Ba<sub>4</sub>Ti<sub>3</sub>O<sub>10</sub> member of the Ruddlesden-Popper homologous series, (001) film at -2% biaxial strain, space group Fmm2, the ideal Ruddlesden-Popper cell's axes a ≤ b, single domain at 0 K and fixed strain by r2SCAN+rVV10 with PBEsol's Born charges and ε∞ (remark: this method missed its lab check; functionals disagree on whether it's polar; the soft mode is very sensitive to the pseudopotentials; the cell is polar, so this may be a frozen ferroelectric's response) → mean static permittivity 232, static permittivity normal to the film 60.3, static permittivity along a 318, static permittivity along b 318, static permittivity along c 60.3
Mg,W-codoped polar orthorhombic Hf<sub>0.5</sub>Zr<sub>0.5</sub>O<sub>2</sub> (Pca2₁) with 6.25% Mg and 6.25% W on the cation sites, stress-free, one quasi-random Hf14Zr14Mg2W2O64 cell by HSE06 → mean static permittivity (at fixed strain) 24.0, static permittivity along the long axis a (at fixed strain) 20.1, static permittivity along b (at fixed strain) 26.1, static permittivity along the polar axis c (at fixed strain) 25.8
monoclinic (P21/c) HfO2 with Ho on 6.25% of the cation sites and compensating vacancies on 1.56% of the O sites, stress-free, one quasi-random Hf30Ho2O63 cell by PBEsol → mean static permittivity (at fixed strain) 17.9, lowest principal static permittivity (at fixed strain) 15.1, middle principal static permittivity (at fixed strain) 18.4, highest principal static permittivity (at fixed strain) 20.2
anion-site Se-doped P21/c monoclinic Hf<sub>0.5</sub>Zr<sub>0.5</sub>O<sub>2</sub> at 6.25% of anion sites, stress-free, one quasi-random Hf16Zr16O60Se4 cell by r2SCAN → mean static permittivity (at fixed strain) 22.6, lowest principal static permittivity (at fixed strain) 18.3, middle principal static permittivity (at fixed strain) 24.4, highest principal static permittivity (at fixed strain) 24.9
Mg,Nb-codoped polar orthorhombic Hf<sub>0.5</sub>Zr<sub>0.5</sub>O<sub>2</sub> (Pca2₁) with 6.25% Mg and 12.5% Nb on the cation sites, stress-free, one quasi-random Hf13Zr13Nb4Mg2O64 cell by LDA → mean static permittivity (at fixed strain) 24.4, static permittivity along the long axis a (at fixed strain) 21.6, static permittivity along b (at fixed strain) 26.7, static permittivity along the polar axis c (at fixed strain) 24.9
Eu-doped monoclinic Hf<sub>0.5</sub>Zr<sub>0.5</sub>O<sub>2</sub> (P21/c) with Eu on 12.5% of cation sites and charge-compensating vacancies on 3.12% of O sites, stress-free, one quasi-random Hf14Zr14Eu4O62 cell by HSE06 → mean static permittivity (at fixed strain) 18.3, lowest principal static permittivity (at fixed strain) 15.9, middle principal static permittivity (at fixed strain) 18.7, highest principal static permittivity (at fixed strain) 20.3
Y- and H-doped o-ZrO<sub>2</sub> (Pca2₁), Y on 6.25% of cation sites and H on 3.12% of anion sites, stress-free, one quasi-random Zr30Y2O62H2 cell by HSE06 → mean static permittivity (at fixed strain) 24.5, static permittivity along the long axis a (at fixed strain) 20.5, static permittivity along b (at fixed strain) 25.9, static permittivity along the polar axis c (at fixed strain) 27.0
Gd- and F-doped o-Hf<sub>0.5</sub>Zr<sub>0.5</sub>O<sub>2</sub> (Pca2₁), Gd on 12.5% of cation sites and F on 6.25% of anion sites, stress-free, one quasi-random Hf14Zr14Gd4O60F4 cell by LDA → mean static permittivity (at fixed strain) 22.0, static permittivity along the long axis a (at fixed strain) 19.6, static permittivity along b (at fixed strain) 23.0, static permittivity along the polar axis c (at fixed strain) 23.4
polar orthorhombic (Pca21) HfO2 with Sc on 6.25% of the cation sites and V on 6.25% of the cation sites, stress-free, one quasi-random Hf28Sc2V2O64 cell by HSE06 → mean static permittivity (at fixed strain) 27.0, static permittivity along the long axis a (at fixed strain) 21.0, static permittivity along b (at fixed strain) 30.0, static permittivity along the polar axis c (at fixed strain) 30.1
lithium-doped Hf<sub>0.5</sub>Zr<sub>0.5</sub>O<sub>2</sub> in the polar Pca2_1 phase, Li on 6.25% of cation sites with compensating V_O on 4.69% of O sites, stress-free, one quasi-random Hf15Zr15Li2O61 cell by r2SCAN+rVV10 (remark: the polar phase is strongly distorted; linear only in small fields) → mean static permittivity (at fixed strain) 33.1, static permittivity along the long axis a (at fixed strain) 20.4, static permittivity along b (at fixed strain) 25.7, static permittivity along the polar axis c (at fixed strain) 53.3
perovskite SrTiO3 with 1 Na for Sr and 1 Nb for Ti in 8 formula units, one quasi-random cell, stress-free, space group Cm, pseudocubic axes a ≤ b ≤ c, single domain at 0 K and fixed strain by r2SCAN+rVV10 with PBEsol's Born charges and ε∞ (remark: this method missed its lab check; a very soft mode makes the permittivity uncertain along one axis; the cell is polar, so this may be a frozen ferroelectric's response; its force constants are noisier than usual; omits the quantum motion that keeps real SrTiO3 non-polar) → mean static permittivity 137, static permittivity along a 111, static permittivity along b 149, static permittivity along c 149
perovskite SrTiO3 with 6 Pb for Sr in 8 formula units, one quasi-random cell, stress-free, space group P4mm, pseudocubic axes a ≤ b ≤ c, single domain at 0 K and fixed strain by LDA (remark: the same calculation in r2SCAN+rVV10 missed its lab check; the cell is polar, so this may be a frozen ferroelectric's response; omits the quantum motion that keeps real SrTiO3 non-polar) → mean static permittivity 195, static permittivity along a 272, static permittivity along b 272, static permittivity along c 40.2
perovskite SrHfO<sub>3</sub> supercell of 8 formula units with 1 Hf replaced by Zn and 1 O removed, lowest arrangement found, stress-free, space group P1, pseudocubic axes a ≤ b ≤ c, single domain at 0 K and fixed strain by r2SCAN+rVV10 with PBEsol's Born charges and ε∞ (remark: this method missed its lab check) → mean static permittivity 25.0, static permittivity along a 26.3, static permittivity along b 24.7, static permittivity along c 24.0
holmium-doped ZrO<sub>2</sub> in the polar Pca2_1 phase, Ho on 18.8% of cation sites with compensating V_O on 4.69% of O sites, stress-free, one quasi-random Zr26Ho6O61 cell by HSE06 (remark: the polar phase is strongly distorted; a more distorted form of the stress-free polar phase is lower) → mean static permittivity (at fixed strain) 27.3, static permittivity along the long axis a (at fixed strain) 22.4, static permittivity along b (at fixed strain) 26.1, static permittivity along the polar axis c (at fixed strain) 33.3
Pca2₁ HfO<sub>2</sub>:C (3.12% anion-site substitution, 3.12% of O sites vacant for charge compensation), stress-free, Hf32C2O60 cell by r2SCAN+rVV10 → mean static permittivity (at fixed strain) 22.5, static permittivity along the long axis a (at fixed strain) 19.6, static permittivity along b (at fixed strain) 24.1, static permittivity along the polar axis c (at fixed strain) 23.8
tetragonal (P42/nmc) ZrO<sub>2</sub> doped with 6.25 at.% Sn (cation basis), clamped to the polar phase's (001) plane at -2% biaxial strain, in its own lowest orientation, one quasi-random Zr30Sn2O64 cell by r2SCAN (remark: the same calculation in r2SCAN+rVV10 missed its lab check) → mean static permittivity (at fixed strain) 46.7, static permittivity normal to the film (at fixed strain, with its fourfold axis along the film's normal) 17.9, lowest principal static permittivity (at fixed strain) 17.9, middle principal static permittivity (at fixed strain) 50.1, highest principal static permittivity (at fixed strain) 72.1
anatase TiO<sub>2</sub> co-doped with 1 In substituting for Ti and 1 interstitial Li per 16 formula units, lowest arrangement found, stress-free, space group P1, the ideal anatase cell's axes a ≤ b, single domain at 0 K and fixed strain by PBEsol (remark: the same calculation in r2SCAN+rVV10 missed its lab check; functionals disagree over twofold along one direction; functionals give different space groups; the cell is polar, so this may be a frozen ferroelectric's response) → mean static permittivity 63.7, static permittivity along a 69.1, static permittivity along b 93.7, static permittivity along c 28.3
t-phase Hf<sub>0.5</sub>Zr<sub>0.5</sub>O<sub>2</sub> (space group P42/nmc) with 6.25 cation% Sc and 6.25 cation% P, stress-free, one quasi-random Hf14Zr14Sc2P2O64 cell by HSE06 (remark: the same calculation in r2SCAN+rVV10 missed its lab check; the tetragonal cell is distorted, and is tetragonal only on average; the cell is held, and may deform if free; linear only in small fields) → mean static permittivity (at fixed strain) 28.1, lowest principal static permittivity (at fixed strain) 21.5, middle principal static permittivity (at fixed strain) 29.4, highest principal static permittivity (at fixed strain) 33.5
tetragonal (P42/nmc) ZrO2 with Sr on 3.12% of the cation sites and Nb on 6.25% of the cation sites, stress-free, one quasi-random Zr29Nb2SrO64 cell by r2SCAN (remark: the same calculation in r2SCAN+rVV10 missed its lab check) → mean static permittivity (at fixed strain) 53.4, lowest principal static permittivity (at fixed strain) 19.8, middle principal static permittivity (at fixed strain) 62.8, highest principal static permittivity (at fixed strain) 77.6